First-principles data

When a rhodium dopant on a cadmium site in ordered Mg0.75Cd0.25Te (space group P-43m, No. 215) (ordered alloy) is calculated with DD-RSH-CAM, the highest thermodynamically stable charge state is 1 e and the q_min (lowest stable charge state) is -1 e.

We ran r²SCAN with HSE06 band edges on a zinc dopant on a titanium site in rutile TiO2 and found that its highest thermodynamically stable charge state is 1 e and its q_min (lowest stable charge state) is -2 e.

When a potassium dopant on a zirconium site in ferroelectric orthorhombic ZrO2 is calculated with HSE06 hybrid DFT, the highest thermodynamically stable charge state is 3 e and the q_min (lowest stable charge state) is -3 e.

When a fluorine dopant on a phosphorus site in ordered Ga0.75Al0.25P (space group P-43m, No. 215) (ordered alloy) is calculated with DD-RSH-CAM, the highest thermodynamically stable charge state is 2 e.

When zinc at an interstitial site in ordered Ga0.875Al0.125As (space group F-43m, No. 216) (ordered alloy) is calculated with HSE06 hybrid DFT (remark: a further charge may be stable; a lower state may be missing; this method missed its lab check), the highest thermodynamically stable charge state is 2 e and the q_min (lowest stable charge state) is 0.00 e.

When a hafnium dopant on a strontium site in Aurivillius-phase SrBi2Ta2O9 (space group Cmc21, No. 36) is calculated with r²SCAN with HSE06 band edges (remark: a further charge may be stable), the highest thermodynamically stable charge state is 2 e and the q_min (lowest stable charge state) is 0.00 e.

We ran r²SCAN with HSE06 band edges on a ruthenium dopant on an aluminum site in ordered Ga0.25Al0.75P (space group P-43m, No. 215) (ordered alloy) and found that its highest thermodynamically stable charge state is 1 e.

We ran r²SCAN with HSE06 band edges on a bromine dopant on a nitrogen site in BN (space group F-43m, No. 216) and found that its highest thermodynamically stable charge state is 2 e.